Simulation summary

| Crystal | Symmetry | System | Functional | Remark | Result |
|---|---|---|---|---|---|
| trigonal Co3CuAl2 | P3m1, trigonal | under an applied pressure of 4.5 GPa | DFT (PBEsol) | - | computed band gap 0.00 eV |
| Cu4MnSi2S7 | C2 | - | PBE0-1/3 | - | largest spin moment on one atom 4.514 μB |
| tetragonal Co4Cu3 | I4/mmm, tetragonal | - | MACE-MPA-0 (machine-learned potential) | without LO-TO splitting | highest zone-center phonon 239 cm-1 |
| wurtzite-derived Mg2PN3 | - | ε_biax = -2.4% in the (100) plane | DFT (PBEsol) | - | electron effective mass 0.41 m_e |